Calculated properties

With r²SCAN, we obtain for the Li–C complex (LiGa–CGa) in wurtzite GaN (P63mc) a relative energy of the most stable configuration found at 4.5 Å separation (q = -1, closest pair set to zero) of 0.77 eV.
With r²SCAN, we obtain for the La–F complex (LaHf–FO) in HfO2 (Pca21) a relative energy of the most stable configuration found at 4.8 Å separation (q = 0, closest pair set to zero) of 0.14 eV and a relative energy of the most stable configuration found at 4.94 Å separation (q = 0, closest pair set to zero) of 0.21 eV.
Calculations on the Si–Ga complex (SiAl–GaAl) in theta-Al2O3 (C2/m) with r²SCAN yield a relative energy of the most stable configuration found at 4.17 Å separation (q = +1, closest pair set to zero) of 0.03 eV.
With r²SCAN, we obtain for the vacancy–P complex (VIn–PIn) in zinc-blende InP (F-43m) (remark: P_In–v_In can rearrange into a lower defect) a relative energy of the most stable configuration found at 5.91 Å separation (q = -1, closest pair set to zero) of 0.57 eV.
Calculations on the Li–Ge complex (LiAl–GeAl) in wurtzite AlN (P63mc) with r²SCAN yield a relative energy of the most stable configuration found at 4.37 Å separation (q = -1, closest pair set to zero) of 0.37 eV.
Calculations on the Sn–O complex (SnGa–OAs) in zinc-blende GaAs (F-43m) with r²SCAN yield a relative energy of the most stable configuration found at 4.7 Å separation (q = +2, closest pair set to zero) of -0.12 eV.
Calculations on the S–Ga complex (SO–GaZn) in wurtzite ZnO (P63mc) with r²SCAN yield a relative energy of the most stable configuration found at 3.23 Å separation (q = +1, closest pair set to zero) of -0.11 eV, a relative energy of the most stable configuration found at 3.79 Å separation (q = +1, closest pair set to zero) of -0.19 eV and a relative energy of the most stable configuration found at 4.57 Å separation (q = +1, closest pair set to zero) of -0.21 eV.
With r²SCAN, we obtain for Sc on Zr's site next to a vacancy of O in monoclinic ZrO2 (P21/c) a relative energy of the most stable configuration found at 4.91 Å separation (q = +1, closest pair set to zero) of 0.46 eV and a relative energy of the most stable configuration found at 5.02 Å separation (q = +1, closest pair set to zero) of 0.49 eV.